{"formula": "amorphous InGaZnO4 cooled from the melt at 270 K/ps", "case": "O atom (bonded to 3 In and 1 Zn; 3.75 Å from the defect) at interstitial H (charge -1; as a hydroxyl; nearest metals Zn at 2.6 Å, Zn at 2.7 Å, Zn at 2.8 Å, In at 2.9 Å and In at 3.3 Å)", "xc": "DFT (r2SCAN)", "remark": "such values missed their lab check; a learned potential made the glass; metals trap two of the electrons, and in HSE06 such forms are almost never as stable as charge +1; includes a lasting rearrangement of the glass; the sign means little, as η is near 1", "¹⁷O quadrupolar coupling constant C_Q [MHz]": 1.93, "electric field gradient asymmetry parameter": 0.94}
{"formula": "amorphous ternary oxide containing indium and zinc in a mole ratio of 1 to 5", "case": "O atom (bonded to 1 In and 3 Zn at 1.94 to 2.14 Å), melt-quench model no. 2, without defects", "xc": "HSE06 on r²SCAN geometries", "remark": "such values missed their lab check; a learned potential made the glass", "¹⁷O quadrupolar coupling constant C_Q [MHz]": 1.62}
{"formula": "amorphous mixed oxide of indium, gallium and zinc in the atomic proportions 4:1:1", "case": "O atom (bonded to 1 In, 1 Ga and 1 Zn at 1.84 to 2.05 Å), melt-quench model no. 3, without defects", "xc": "r²SCAN with semicore states", "remark": "such values missed their lab check; a learned potential made the glass", "¹⁷O quadrupolar coupling constant C_Q [MHz]": 5.71}
{"formula": "amorphous ternary oxide containing indium and gallium in a mole ratio of 1 to 1", "case": "O atom (bonded to 1 In and 2 Ga; 2.55 Å from the defect) at an O vacancy holding one H (charge -1; as H on metal; the missing O was bonded to 3 In and 1 Ga; nearest metals Ga at 1.7 Å, In at 1.8 Å, In at 2.5 Å, Ga at 3.6 Å and Ga at 3.7 Å)", "xc": "HSE06 on r²SCAN geometries", "remark": "such values missed their lab check; a learned potential made the glass; metals trap two of the electrons, and in HSE06 such forms are almost never as stable as charge +1", "¹⁷O quadrupolar coupling constant C_Q [MHz]": 4.71}